Computed values

| Crystal | Space group | System | Theory | Remark | Result |
|---|---|---|---|---|---|
| c-boron nitride | - | boron–nitrogen divacancy, charge +1, spin 1/2, about Cs symmetry, nucleus: B with 4 N at 1.47 to 1.60 Å, 3.06 Å from the atom with the most spin, mean of 2 alike | PBEsol on HSE06 geometries | - | isotropic ¹¹B hyperfine coupling a -3.80 MHz; axial ¹¹B hyperfine coupling b (A∥ = a + 2b) 0.78 MHz; quadrupole coupling eQVzz/h of ¹¹B -1.25 MHz; net spin on the atom (in its Voronoi cell) -0.001 electrons |
| gallium nitride (GaN) | - | gallium-site boron next to gallium-site boron, charge +1, spin 1/2, about C1 symmetry, nucleus: B with 4 N at 1.60 to 1.66 Å, part of the defect, 1.6 Å from the atom with the most spin | r2SCAN on HSE06 geometries | in a test radical the isotropic part was over 25% off the all-electron value | isotropic ¹¹B hyperfine coupling a -26.1 MHz; axial ¹¹B hyperfine coupling b (A∥ = a + 2b) 2.51 MHz |
| alpha-quartz silica | #154 | silicon-site boron next to oxygen-site carbon, charge -1, spin 1, about C1 symmetry, nucleus: B with 3 O at 1.47 Å and 1 C at 1.59 Å, part of the defect, 1.59 Å from the atom with the most spin | PBEsol on HSE06 geometries | - | isotropic ¹¹B hyperfine coupling a -15.7 MHz; axial ¹¹B hyperfine coupling b (A∥ = a + 2b) 2.17 MHz; quadrupole coupling eQVzz/h of ¹¹B -1.06 MHz; net spin on the atom (in its Voronoi cell) 0.011 electrons |
| β-Si3N4 | P63/m | B on Si's site, charge 0, spin 1/2, about Cs symmetry, nucleus: B with 4 N at 1.57 to 1.74 Å, part of the defect, 1.74 Å from the atom with the most spin | HSE06 hybrid DFT | in a test radical the isotropic part was over 25% off the all-electron value | isotropic ¹¹B hyperfine coupling a -13.3 MHz; axial ¹¹B hyperfine coupling b (A∥ = a + 2b) 1.63 MHz |
| 4H-SiC | P63mc | B on Si's site next to a vacancy of C, 4H polytype, charge 0, spin 1/2, on the hexagonal site of C and the quasi-cubic site of Si, about Cs symmetry, nucleus: B with 3 C at 1.63 to 1.64 Å, part of the defect, 3.54 Å from the atom with the most spin | r2SCAN on HSE06 geometries | in a test radical the isotropic part was over 25% off the all-electron value | isotropic ¹¹B hyperfine coupling a -0.48 MHz; axial ¹¹B hyperfine coupling b (A∥ = a + 2b) 0.47 MHz |
| hafnon (hafnium silicate) | - | silicon-site boron, charge 0, spin 1/2, about Cs symmetry, nucleus: B with 4 O at 1.45 to 1.63 Å, part of the defect, 1.63 Å from the atom with the most spin | PBEsol on HSE06 geometries | - | isotropic ¹¹B hyperfine coupling a -13.0 MHz; axial ¹¹B hyperfine coupling b (A∥ = a + 2b) 1.43 MHz; quadrupole coupling eQVzz/h of ¹¹B 1.27 MHz; net spin on the atom (in its Voronoi cell) -0.013 electrons |
| hexagonal germanium dioxide | - | germanium-site boron, charge +1, spin 1, about C1 symmetry, nucleus: B with 4 O at 1.38 to 1.56 Å, part of the defect, 1.56 Å from the atom with the most spin | PBEsol on HSE06 geometries | a lower, rearranged state exists | isotropic ¹¹B hyperfine coupling a -14.6 MHz; axial ¹¹B hyperfine coupling b (A∥ = a + 2b) 0.51 MHz; quadrupole coupling eQVzz/h of ¹¹B -1.02 MHz; net spin on the atom (in its Voronoi cell) -0.023 electrons |
| silicon (Si) | - | boron at a substitutional site next to interstitial carbon, charge 0, spin 1/2, about C2v symmetry, nucleus: B with 1 C at 1.47 Å and 2 Si at 2.04 Å, part of the defect, 1.47 Å from the atom with the most spin | DD-PBE0 on HSE06 geometries | - | isotropic ¹¹B hyperfine coupling a -23.6 MHz; axial ¹¹B hyperfine coupling b (A∥ = a + 2b) -1.78 MHz; quadrupole coupling eQVzz/h of ¹¹B 4.69 MHz; net spin on the atom (in its Voronoi cell) 0.010 electrons |